Simulation summary

| compound | case | functional | remark | average magnitude of C_Q = e²qQ/h for ¹⁷O across 16 sites [MHz] | ¹⁷O NMR quadrupolar coupling magnitude abs(C_Q), lowest of 16 sites [MHz] | greatest magnitude of C_Q = e²qQ/h for ¹⁷O among 16 sites [MHz] | site-to-site variation in the absolute ¹⁷O quadrupole coupling constant C_Q (1σ, 16 sites) [MHz] | mean abs(C_Q) of ¹⁷O bonded to 1 In and 2 Zn (3 sites) [MHz] | mean abs(C_Q) of ¹⁷O bonded to 1 In and 3 Zn (3 sites) [MHz] |
|---|---|---|---|---|---|---|---|---|---|
| amorphous 1:1:4 indium-gallium-zinc oxide | O atom (of those within 4 Å) whose 1s level changes most at interstitial H (charge -1) | r²SCAN | such values missed their lab check; a learned potential made the glass; some sites include a lasting rearrangement of the glass; most sites probably have a lower form | 3.58 | 0.94 | 4.75 | 1.09 | 3.81 | 3.33 |